Calculated properties

Formula; Space group; expt.; Method; G [GPa]; Modulus of elasticity [GPa]
Mg6Sc2O9; P-31m; -; r2SCAN meta-GGA; 110; 266
BaYCuSe3; Pnma; -; r2SCAN meta-GGA; 22; 56
NiIrGe2; Pmn21; -; r2SCAN meta-GGA; 86; 220
Ca2Ag4Sn3GeCl16; P1; -; r2SCAN+rVV10; 6; 15
Hf5Ge2Si3O20; I41/amd; -; r2SCAN meta-GGA; 105; 274
NaAl2SnP3; R3m; -; r2SCAN+rVV10; 28; 72
KB4CN3; P63/mmc; -; r2SCAN meta-GGA; 58; 143
ZrZnGa22As24; I-4m2; -; r2SCAN meta-GGA; 42; 105
dinickel boride (Ni2B); Cmce; -; r2SCAN meta-GGA; 50; 140
wolframite-type scandium niobate; -; -; r2SCAN meta-GGA; 69; 184
LuSnF7; P21/c; -; r2SCAN meta-GGA; 40; 97
Zr3Sn; Cmcm; -; r2SCAN meta-GGA; 45; 118
Mo3O8; P21/m; -; r2SCAN+U; 47; 123
NiPSe; Pbca; -; r2SCAN meta-GGA; 57; 146
AgHgCdInSe4; I-4; -; r2SCAN+rVV10; 13; 36
chalcopyrite CdSnAs2; I-42d; Young's modulus 75 GPa; r2SCAN+rVV10; 25; 66